{"compound": "O-doped Rh(100) (one substitutional dopant, site 3.7 Å below the surface)", "system": "relaxed O position: off-site", "method": "rev-vdW-DF2", "Δz of O from the topmost clean-surface atoms (positive outward) [Å]": -3.18, "displacement Δr of O from its nominal lattice site [Å]": 0.98, "minimum O–Rh interatomic distance [Å]": 2.00, "O Bader charge [e]": -0.75, "maximum host-atom displacement [Å]": 0.06}
{"compound": "O_Ni in NiAl(110) (Al/Ni-terminated, site depth 0.2 Å)", "system": "relaxed O position: off-site", "method": "rev-vdW-DF2", "remark": "metastable, as the impurity lies lower away from the site", "Δz of O from the topmost clean-surface atoms (positive outward) [Å]": 0.07, "displacement Δr of O from its nominal lattice site [Å]": 1.29, "minimum O–Al interatomic distance [Å]": 1.93, "minimum O–Ni interatomic distance [Å]": 1.98, "O Bader charge [e]": -1.59, "maximum host-atom displacement [Å]": 0.35}